Computed values

crystal, symmetry, system, functional, remark, pressure coefficient of the (+2/+1) transition level relative to the valence band maximum [meV/GPa], d[E_C − ε(+2/+1)]/dP [meV/GPa]
rhombohedral LaAlO3, #167, "O vacancy (VO), most stable configuration of each charge state", DFT (r2SCAN), "rough, as the host's stress is far from linear; not checked against measurements", -6, 0